DFT results

Q: What does PBEsol give for Ag substituting for Co in C15 TiCo2 (space group Fd-3m) (1 in 16)?
A: The density of states within about 0.4 eV of the Fermi level is 1.406 states/eV per atom.

Task: estimate the HSE06 result for Ba5Pt2In (space group #69).
Answer: density of states within about 0.4 eV of the Fermi level 0.597 states/eV per atom

Q: What does PBEsol give for Sr2IrNi (space group #160)?
A: The density of states within about 0.4 eV of the Fermi level is 1.178 states/eV per atom.

Q: What does r2SCAN give for a Re_Ta center in TaCo2 (space group #227) (substitution level 1/8)?
A: The density of states within about 0.4 eV of the Fermi level is 1.182 states/eV per atom, the spin polarisation near the Fermi level is -21.04 % and the largest spin moment on one atom is 1.418 μB.

Task: estimate the PBEsol result for a Hf_i^{×} center in Hf6FeGe2 (space group #157) (periodic cell with 27 atoms).
Answer: density of states within about 0.4 eV of the Fermi level 0.851 states/eV per atom

Q: What does BEEF-vdW give for Ga2Al2N3P (space group #160)?
A: The density of states within about 0.4 eV of the Fermi level is 0.083 states/eV per atom.

Q: What does r2SCAN+SOC give for a V_Zr^{×} center (next to 5 Ge, 6 Pd and 4 Zr) in ZrPdGe (space group #11) (periodic cell with 36 atoms) (remark: doubtful: the average over energy may be far from the value at the Fermi level itself, and can even change the other way)?
A: The density of states within about 0.4 eV of the Fermi level is 0.347 states/eV per atom.

Q: What does PBEsol give for a neutral Pd vacancy (12-fold site) in MnPd5Bi (space group P4/mmm) (28-atom cell)?
A: The density of states within about 0.4 eV of the Fermi level is 0.503 states/eV per atom, the spin polarisation near the Fermi level is 19.20 %, the net spin moment of the cell is 17.75 μB and the largest spin moment on one atom is 3.959 μB.

Task: estimate the LDA result for a V_N^{×} center in Zr3N2 (space group #71) (periodic cell with 35 atoms).
Answer: density of states within about 0.4 eV of the Fermi level 0.483 states/eV per atom

Q: What does PBEsol+SOC give for Nb2CrFe3 (space group R-3m)?
A: The density of states within about 0.4 eV of the Fermi level is 1.343 states/eV per atom.

Q: What does r2SCAN give for a W_Nb center in Ta2NbN3 (space group #174) (substitution level 1/6)?
A: The density of states within about 0.4 eV of the Fermi level is 0.165 states/eV per atom.

Q: What does PBEsol give for AuAl (space group #193)?
A: The density of states within about 0.4 eV of the Fermi level is 0.209 states/eV per atom.